Calculated properties

* scandium trialuminide (Al3Sc) in No. 221, L1₂, sheared along [001] on (110), normal and other shear stresses relaxed: r2SCAN meta-GGA distance between the Al-Sc neighbours that the load stretches most (at 0% shear strain) 2.887 Å, distance between the Al-Sc neighbours that the load stretches most (at 1.4% shear strain) 2.902 Å, distance between the Al-Sc neighbours that the load stretches most (at 3.5% shear strain) 2.924 Å, distance between the Al-Sc neighbours that the load stretches most (at 7% shear strain) 2.965 Å, distance between the Al-Sc neighbours that the load stretches most (at 10.5% shear strain) 3.009 Å, distance between the Al-Sc neighbours that the load stretches most (at 14% shear strain) 3.056 Å